Computed values

PET-MAD-S 1.6 (machine-learned potential) run on orthorhombic Ga₃AlN₂P₂ (space group Cmm2) finished: average volume per atom = 15.3 Å³ per atom
DFT (PBEsol) run on Ba2ZrTiO6 (space group P4/mmm) finished: enthalpy of formation = -3.29 eV per atom
DFT (PBEsol) run on ScInN2 (space group C2/m), -1% biaxial strain in the (001) plane finished: strain energy Es = 3.268 meV per atom, average in-plane normal stress (+ tensile, − compressive) = -4.236 GPa
DFT (PBEsol) run on rhombohedral CdHgSSe (space group R3m), -4.5% (0001) biaxial strain finished: lattice constant a = 4.047 Å, c-axis lattice parameter = 21.60 Å, mass density = 6.896 g/cc, average nearest-neighbour interatomic distance = 2.528 Å, shortest bond length from Hg to its first coordination sphere = 2.534 Å, maximum first-shell Hg–neighbour separation r_max = 2.614 Å